crystal & theory & remark & result \\
\hline
glassy Sb$_{28}$Se$_{62}$Te$_{10}$ & r2SCAN+rVV10 & a learned potential made the glass & vibrational specific heat (harmonic, T = 100 K) 0.202 J g⁻¹ K⁻¹; vibrational specific heat (harmonic, T = 150 K) 0.229 J g⁻¹ K⁻¹; vibrational specific heat (harmonic, T = 200 K) 0.242 J g⁻¹ K⁻¹; vibrational specific heat (harmonic, T = 250 K) 0.248 J g⁻¹ K⁻¹; vibrational specific heat (harmonic, T = 300 K) 0.252 J g⁻¹ K⁻¹; vibrational specific heat (harmonic, T = 400 K) 0.255 J g⁻¹ K⁻¹ \\
glassy Sb$_{36}$Te$_{38}$Se$_{26}$ & r2SCAN+rVV10 & a learned potential made the glass & vibrational specific heat (harmonic, T = 500 K) 0.219 J g⁻¹ K⁻¹; vibrational specific heat (harmonic, T = 600 K) 0.220 J g⁻¹ K⁻¹ \\
amorphous As26Te40Se34 & r2SCAN+rVV10 & a learned potential made the glass & vibrational specific heat (harmonic, T = 500 K) 0.253 J g⁻¹ K⁻¹; vibrational specific heat (harmonic, T = 600 K) 0.254 J g⁻¹ K⁻¹ \\
amorphous Si68P17Al15 oxide & r2SCAN+rVV10 & a learned potential made the glass; the cells have voids & vibrational specific heat (harmonic, T = 500 K) 0.969 J g⁻¹ K⁻¹; vibrational specific heat (harmonic, T = 600 K) 1.03 J g⁻¹ K⁻¹ \\
glassy 68.4SiO$_{2}$-23.7Al$_{2}$O$_{3}$-7.9B$_{2}$O$_{3}$ (mol%) & r2SCAN+rVV10 & a learned potential made the glass & vibrational specific heat (harmonic, T = 100 K) 0.264 J g⁻¹ K⁻¹; vibrational specific heat (harmonic, T = 150 K) 0.422 J g⁻¹ K⁻¹; vibrational specific heat (harmonic, T = 200 K) 0.558 J g⁻¹ K⁻¹; vibrational specific heat (harmonic, T = 250 K) 0.672 J g⁻¹ K⁻¹; vibrational specific heat (harmonic, T = 300 K) 0.767 J g⁻¹ K⁻¹; vibrational specific heat (harmonic, T = 400 K) 0.911 J g⁻¹ K⁻¹ \\
glassy 61.5HfO$_{2}$-35.9BaO-2.6Sc$_{2}$O$_{3}$ (mol%) & r2SCAN+rVV10 & a learned potential made the glass & vibrational specific heat (harmonic, T = 500 K) 0.326 J g⁻¹ K⁻¹; vibrational specific heat (harmonic, T = 600 K) 0.335 J g⁻¹ K⁻¹ \\
melt-quenched amorphous Fe$_{89}$Hf$_{11}$ & r2SCAN & a learned potential made the glass; some cells are partly ordered & vibrational specific heat (harmonic, T = 100 K) 0.205 J g⁻¹ K⁻¹; vibrational specific heat (harmonic, T = 150 K) 0.271 J g⁻¹ K⁻¹; vibrational specific heat (harmonic, T = 200 K) 0.305 J g⁻¹ K⁻¹; vibrational specific heat (harmonic, T = 250 K) 0.323 J g⁻¹ K⁻¹; vibrational specific heat (harmonic, T = 300 K) 0.333 J g⁻¹ K⁻¹; vibrational specific heat (harmonic, T = 400 K) 0.344 J g⁻¹ K⁻¹ \\
melt-quenched amorphous Ni$_{56}$B$_{23}$Mo$_{21}$ & r2SCAN & a learned potential made the glass & vibrational specific heat (harmonic, T = 100 K) 0.201 J g⁻¹ K⁻¹; vibrational specific heat (harmonic, T = 150 K) 0.281 J g⁻¹ K⁻¹; vibrational specific heat (harmonic, T = 200 K) 0.331 J g⁻¹ K⁻¹; vibrational specific heat (harmonic, T = 250 K) 0.363 J g⁻¹ K⁻¹; vibrational specific heat (harmonic, T = 300 K) 0.384 J g⁻¹ K⁻¹; vibrational specific heat (harmonic, T = 400 K) 0.409 J g⁻¹ K⁻¹ \\
amorphous In55Ga45 oxide & r2SCAN+rVV10 & a learned potential made the glass & vibrational specific heat (harmonic, T = 100 K) 0.178 J g⁻¹ K⁻¹; vibrational specific heat (harmonic, T = 150 K) 0.260 J g⁻¹ K⁻¹; vibrational specific heat (harmonic, T = 200 K) 0.324 J g⁻¹ K⁻¹; vibrational specific heat (harmonic, T = 250 K) 0.372 J g⁻¹ K⁻¹; vibrational specific heat (harmonic, T = 300 K) 0.406 J g⁻¹ K⁻¹; vibrational specific heat (harmonic, T = 400 K) 0.449 J g⁻¹ K⁻¹ \\
melt-quenched amorphous Co$_{38}$Fe$_{38}$B$_{24}$ & r2SCAN & a learned potential made the glass & vibrational specific heat (harmonic, T = 500 K) 0.506 J g⁻¹ K⁻¹; vibrational specific heat (harmonic, T = 600 K) 0.516 J g⁻¹ K⁻¹ \\
amorphous Zn67Al33 oxide & r2SCAN+rVV10 & a learned potential made the glass & vibrational specific heat (harmonic, T = 500 K) 0.669 J g⁻¹ K⁻¹; vibrational specific heat (harmonic, T = 600 K) 0.693 J g⁻¹ K⁻¹ \\
melt-quenched amorphous Ta$_{40}$W$_{40}$Si$_{10}$C$_{10}$ & r2SCAN & a learned potential made the glass & vibrational specific heat (harmonic, T = 100 K) 0.102 J g⁻¹ K⁻¹; vibrational specific heat (harmonic, T = 150 K) 0.125 J g⁻¹ K⁻¹; vibrational specific heat (harmonic, T = 200 K) 0.138 J g⁻¹ K⁻¹; vibrational specific heat (harmonic, T = 250 K) 0.145 J g⁻¹ K⁻¹; vibrational specific heat (harmonic, T = 300 K) 0.151 J g⁻¹ K⁻¹; vibrational specific heat (harmonic, T = 400 K) 0.157 J g⁻¹ K⁻¹ \\
glassy 63.9Al$_{2}$O$_{3}$-19.7HfO$_{2}$-16.4SrO (mol%) & r2SCAN+rVV10 & a learned potential made the glass & vibrational specific heat (harmonic, T = 500 K) 0.702 J g⁻¹ K⁻¹; vibrational specific heat (harmonic, T = 600 K) 0.736 J g⁻¹ K⁻¹ \\
amorphous Sb19Ge12Se41Te28 & r2SCAN+rVV10 & a learned potential made the glass & vibrational specific heat (harmonic, T = 100 K) 0.190 J g⁻¹ K⁻¹; vibrational specific heat (harmonic, T = 150 K) 0.217 J g⁻¹ K⁻¹; vibrational specific heat (harmonic, T = 200 K) 0.230 J g⁻¹ K⁻¹; vibrational specific heat (harmonic, T = 250 K) 0.237 J g⁻¹ K⁻¹; vibrational specific heat (harmonic, T = 300 K) 0.240 J g⁻¹ K⁻¹; vibrational specific heat (harmonic, T = 400 K) 0.244 J g⁻¹ K⁻¹ \\
glassy 47.1SrO-17.6Al$_{2}$O$_{3}$-35.3SiO$_{2}$ (mol%) & r2SCAN+rVV10 & a learned potential made the glass & vibrational specific heat (harmonic, T = 100 K) 0.245 J g⁻¹ K⁻¹; vibrational specific heat (harmonic, T = 150 K) 0.356 J g⁻¹ K⁻¹; vibrational specific heat (harmonic, T = 200 K) 0.443 J g⁻¹ K⁻¹; vibrational specific heat (harmonic, T = 250 K) 0.512 J g⁻¹ K⁻¹; vibrational specific heat (harmonic, T = 300 K) 0.567 J g⁻¹ K⁻¹; vibrational specific heat (harmonic, T = 400 K) 0.644 J g⁻¹ K⁻¹ \\
amorphous Si50B44P6 oxide & r2SCAN+rVV10 & a learned potential made the glass & vibrational specific heat (harmonic, T = 100 K) 0.294 J g⁻¹ K⁻¹; vibrational specific heat (harmonic, T = 150 K) 0.441 J g⁻¹ K⁻¹; vibrational specific heat (harmonic, T = 200 K) 0.571 J g⁻¹ K⁻¹; vibrational specific heat (harmonic, T = 250 K) 0.684 J g⁻¹ K⁻¹; vibrational specific heat (harmonic, T = 300 K) 0.782 J g⁻¹ K⁻¹; vibrational specific heat (harmonic, T = 400 K) 0.939 J g⁻¹ K⁻¹ \\